Computed values

Compound, Symmetry, Case, Theory, V/N [Å^3/atom]
Ti3S5Te, P31m, -, r2SCAN+rVV10, 21.0
InGa5NPSb4, Pmm2, -, MACE-MPA-0 (machine-learned potential), 25.3
ScLaPt2Al2, P-3m1, at 12 GPa, vdW-DF3-opt1, 17.9
zinc-blende MgSe, F-43m, -2.25% biaxial strain in the (110) plane, DFT-PBEsol, 25.6
K2AuAgS2, C2/m, -, SevenNet-l3i5 (machine-learned potential), 33.0
CuNi2AuN, P4/mmm, -, DFT-HSE06, 11.2
intermetallic Mg2LuAg, F-43m, -, MS0, 21.1
nickel niobium vanadium oxide NiNbVO6, P1, -, DFT-r2SCAN, 11.4
TaRhSn, F-43m, +1.5% biaxial strain in the (001) plane, DFT-r2SCAN, 19.8
InGaNAs, R3m, -, DFT-PBEsol, 18.9
Ga4CO4, I-4, -, PET-MAD-S 1.6 (machine-learned potential), 12.9
BAl3N3P, Amm2, -, vdW-DF2, 11.7